Calculated properties

* amorphous Ga-Zn oxide (Ga:Zn = 1:1), O atom (bonded to 1 Ga and 2 Zn; 2.52 Å from the defect) at an O vacancy holding two H (charge +2; as one H on metal and a hydroxyl; the missing O was bonded to 2 Ga and 1 Zn; nearest metals Zn at 1.7 Å, Ga at 1.8 Å, Ga at 3.0 Å, Ga at 3.1 Å and Ga at 3.6 Å): LAK on r2SCAN geometries (remark: such values missed their lab check; a learned potential made the glass; includes a lasting rearrangement of the glass) ¹⁷O quadrupole coupling C_Q (eQV_zz/h) 3.69 MHz
* amorphous In-Ga-Zn-O (In:Ga:Zn = 1:4:1), O atom (bonded to 3 Ga; to 1 In, 2 Ga and 1 Zn without the defect; 3.70 Å from the defect) at an O vacancy (charge +2; the missing O was bonded to 1 In, 1 Ga and 1 Zn; nearest metals Ga at 2.0 Å, Zn at 2.3 Å, In at 2.8 Å, Ga at 3.1 Å and Zn at 3.1 Å): LAK on r2SCAN geometries (remark: such values missed their lab check; a learned potential made the glass; includes a lasting rearrangement of the glass) ¹⁷O quadrupole coupling C_Q (eQV_zz/h) 3.88 MHz
* a-In-Ga-O (cation ratio In:Ga = 2:1), O atom (bonded to 2 In and 1 Ga at 1.84 to 2.11 Å), quenched structure 8, no defects: r2SCAN with semicore states (remark: such values missed their lab check; a learned potential made the glass) ¹⁷O quadrupole coupling C_Q (eQV_zz/h) 4.69 MHz
* amorphous In-Ga-Zn oxide (In:Ga:Zn = 1:1:2), O atom (bonded to 1 In, 1 Ga and 2 Zn at 1.86 to 2.43 Å), defect-free, quenched sample 8: r2SCAN with semicore states (remark: such values missed their lab check; a learned potential made the glass) ¹⁷O quadrupole coupling C_Q (eQV_zz/h) 2.97 MHz